Calculated properties

Formula	Space group	System	Theory	Remark	Result	experiment
NaZn2AlSe4	I-42m	-	SG4	-	elastic-constant Debye temperature TD 218.0 K	-
Mg2Cd3ZnO6	P2/m	-0.5% [010] uniaxial strain	DFT (r2SCAN)	-	unit cell dimension a 5.604 Å; lattice parameter b 3.171 Å; c 8.020 Å; crystal density 6.377 g/cm³; average nearest-neighbor distance ⟨dNN⟩ 2.104 Å; shortest O nearest-neighbour distance 1.916 Å	-
Ir2Ga5	C2/c	-	DFT (r2SCAN)	-	volume 16.2 Å³ per atom	-
ordered Mo0.5W0.5Al3	C2/m	-	DFT (PBEsol)	-	highest spin moment of any atom 0.362 μ_B; spin polarisation of the electronic states near the Fermi level -0.02 %	-
MgZn3SeTe3	Amm2	-	GAM	doubtful: it includes the strain energy of another functional's geometry	formation energy per atom -0.35 eV/atom	-
In5GaSb5As	P3m1	-	DFT (PBEsol)	-	volume 32.6 Å³ per atom	-
MnFeZrGe2	I-4m2	at 6 GPa	mTASK	-	density of states within about 0.2 eV of the Fermi energy 0.355 states/eV per atom; spin polarisation of the electronic states near the Fermi level -23.33 %; highest spin moment of any atom 3.434 μ_B	-
MgCu3	Pmmn	-	DFT (PBEsol)	-	volume 12.9 Å³ per atom	-
GdSc2ZnN	P4/mmm	at 10 GPa	DFT (PBEsol)	-	net spin moment 1.48 Bohr magnetons per atom	-
W17O47	P2/m	-	DFT (r2SCAN)	-	density of states within about 0.4 eV of the Fermi energy 0.217 states/eV per atom	-
MgNi2O4	Fd-3m	-	OFR2	-	net spin moment 0.29 Bohr magnetons per atom	-
CoAgInBi	Pmn2_1	-2.25% [100] uniaxial strain, lateral dimensions fixed	DFT (r2SCAN)	-	average nearest-neighbor distance ⟨dNN⟩ 2.650 Å; shortest In nearest-neighbour distance 2.620 Å; d_max from In to its first coordination shell 2.808 Å	-
Pb5MgSe3Te3	P3m1	-1.5% biaxial strain parallel to (11-20)	GFN1-xTB (tight binding)	-	E_strain 4.269 meV per atom; mean biaxial stress (tension positive) -1.717 GPa	-
Rh2Pt7	P-31m	-	r2SCAN+SOC	-	density of states within about 0.2 eV of the Fermi energy 1.629 states/eV per atom	-
Sr3WO6	C2/m	+1% biaxial strain in the (010) plane	SevenNet-l3i5 (machine-learned potential)	-	volume 15.6 Å³ per atom	-
LaLiCu2Ni2	P-3m1	+2% biaxial strain in the (10-10) plane	LDA (VWN)	-	density of states within about 0.2 eV of the Fermi energy 0.557 states/eV per atom	-
Au2ZnSnS4	I-42m	-	SCAN	-	volume 22.3 Å³ per atom	-
KOsOCl4	C2/m	+0.8% [010] uniaxial strain	rev-vdW-DF2	-	density of states within about 0.2 eV of the Fermi energy 0.655 states/eV per atom; spin polarisation of the electronic states near the Fermi level -49.65 %; highest spin moment of any atom 0.550 μ_B; E_strain 0.908 meV per atom; σ (uniaxial, tension positive) 1.771 GPa	-
K3BSb2	C2/c	-	DFT (PBEsol)	-	formation energy per atom -0.13 eV/atom	-
Ta9Ir	C2/m	cell parameters taken from V9Ir	DFT (PBEsol)	-	density of states within about 0.2 eV of the Fermi energy 0.595 states/eV per atom	-
hexagonal FeGe	P6/mmm	-	DFT (PBEsol)	-	density of states within about 0.2 eV of the Fermi energy 0.790 states/eV per atom; spin polarisation of the electronic states near the Fermi level -56.06 %; highest spin moment of any atom 1.346 μ_B	ordered moment = 1.67 μB (hexagonal, for Fe, 4.2 K)
Ti3VMo4Pd4	Amm2	-	DFT (r2SCAN)	-	computed electronic band gap 0.00 eV	-
C20Cl14N4	P-1	at 3 GPa	r2SCAN+D3(BJ)	-	volume 14.6 Å³ per atom	-
PtAu	Pm-3m	-	hybrid DFT (HSE06)	-	density of states within about 0.2 eV of the Fermi energy 0.491 states/eV per atom; mean magnitude of the group velocity on the Fermi surface 6.764 10⁵ m/s	-
ordered Cs1.5Rb1.5Bi	P3m1	-	PET-OMAD-S (machine-learned potential)	-	compression modulus 9 GPa	-
Ba2CuO3	Immm	-	PBEsol+DMFT	-	largest long-lived d-shell local moment in the paramagnetic state 0.041 μ_B; largest instantaneous d-shell moment m_inst 0.683 μ_B; quasiparticle mass enhancement 1/Z 1.181	-
KScHfTiO6	F-43m	-	DFT (PBEsol)	without LO-TO splitting	highest phonon wavenumber at q = 0 (without LO–TO splitting) 898 cm^-1	-
LiZn2GaS4	I-42m	-	WC	-	directionally averaged hole effective mass (harmonic mean) 0.514 m₀	-
MgSn4Te5	I4/m	-	DFT (PBEsol)	-	Hill shear modulus 26.69 GPa; isotropic Young's modulus in the Voigt–Reuss–Hill (VRH) scheme 67.34 GPa; elastic constant C11 111.2 GPa; elastic constant C12 25.55 GPa; elastic constant C13 7.44 GPa; elastic constant C33 120.4 GPa	-
HfNbAg	I4mm	-	DFT (r2SCAN)	-	compression modulus 131 GPa	-
ordered Zn0.5Cd0.5O2	P2_1/c	-	SevenNet-l3i5 (machine-learned potential)	-	volume 11.6 Å³ per atom	-
TlMgBiI6	P312	-	MACE-MPA-0 (machine-learned potential)	-	elastic constant C44 4.10 GPa; Poisson's ratio (Voigt–Reuss–Hill average) 0.319; isotropic aggregate VP 1.905 km/s; polycrystalline transverse sound velocity 0.982 km/s; elastic-constant Debye temperature TD 91.04 K	-